Computed values

## α-Al2O3 [R-3c, No. 167], Ge_Al defect, defect charge +1, conc. 1E20 cm-3, w/o free-carrier scattering, directional avg.
PBEsol (partly with r2SCAN force constants) + T-matrix and Boltzmann transport results
remark: the same calculation in r2SCAN missed its lab check on dopants that give free carriers; the defect's scattering is probably a little low
κL (300 K, boundary MFP 20 nm): 11.5 W/mK
κL (300 K, boundary MFP 100 nm): 18.5 W/mK
κL (300 K, boundary MFP 1000 nm): 26.8 W/mK

## La-Ta co-doped m-Hf0.5Zr0.5O2 (P21/c), 12.5 cat% La and 12.5 cat% Ta, zero stress, one Hf12Zr12La4Ta4O64 special quasirandom structure (SQS)
HSE06 hybrid DFT results
mean static dielectric constant at fixed strain: 23.2
ε_min^S (static, smallest principal value): 17.5
second-largest principal static permittivity at constant strain: 22.5
largest principal static relative permittivity ε^S: 29.6

## diamond-cubic Ge [Fd-3m], interstitial O next to interstitial O, at the measured lattice, charge 0, Cs symmetry, local vibrational mode: the highest of 4, shared by the defect's O and O
r2SCAN meta-GGA results
change in harmonic vibrational wavenumber when oxygen-18 replaces both oxygen-16 atoms of the defect: -42.2 cm-1

## quartz (SiO2) [P3_221, No. 154], Bi_Si defect, spin magnetic moments of 1 and 0 μB in charge states 0 and -1, respectively
r2SCAN meta-GGA results
ΔQ in the one-dimensional configuration coordinate diagram (0/-1): 14.40 amu^½ Å
largest atomic displacement between the 0 and -1 charge states: 1.59 angstrom

## low-density amorphous structure of InGaZnO4 at 4.75 grams per cubic centimetre, In atom (bonded to 6 O at 2.07 to 2.56 Å), pristine, quenched model 3
HSE06 on r2SCAN geometries results
remark: such values missed their lab check, which had only other elements; a learned potential made the glass; the sign means little, as η is near 1
nuclear quadrupole interaction constant C_Q(¹¹⁵In): -252 MHz

## amorphous In-Ga-Zn oxide (In:Ga:Zn = 4:1:1), O atom (bonded to 2 In and 1 Ga; 1.87 Å from the defect) at interstitial H (charge +1; as a hydroxyl; nearest metals In at 2.3 Å, In at 2.6 Å, Zn at 2.6 Å, In at 2.6 Å and In at 2.8 Å)
r2SCAN meta-GGA results
remark: not checked against measurements; a learned potential made the glass; without the cell's charged background, about 0.2 eV higher per unit of positive charge; with the core hole its sign may differ
initial-state O 1s binding energy relative to the average for oxygen in the defect-free film: -0.18 eV
O 1s binding energy shift in the initial-state approximation, relative to the same atom without the defect: 0.16 eV

## amorphous Si3N4 with 4.3 NH2 and 4.3 NH per 100 Å² of surface, reaction NH2* + BuCCH → C6H9* + NH3 (BuCCH = 1-hexyne), 1.16 nm² supercell
r2SCAN+rVV10 results
remark: one patch of a glass that a learned potential made; the slab has a lower form
dTS(H–N) of the bond formed in the reaction: 1.04 angstrom
dTS(Si–C) of the bond formed in the reaction: 2.68 angstrom
dTS(C–H) of the bond cleaved in the reaction: 1.97 angstrom
lower bound on the imaginary frequency of the transition state: 215 cm-1

## perovskite BaZrO3, (001) film at -2% biaxial strain, space group I4/mcm
DFT (PBEsol) results
remark: not checked against measurements
strain energy E_strain relative to the zero-stress cell: 47.7 meV per formula unit
in-plane stress (σxx + σyy)/2 (tensile positive): -5.8 GPa